Simulation summary

According to r2SCAN+rVV10, monoclinic C8H9F2N3O4 (#4) has a hole mass (along b) of 2.6 m_e and a hole mass (at 3° from a) of 6.5 m_e.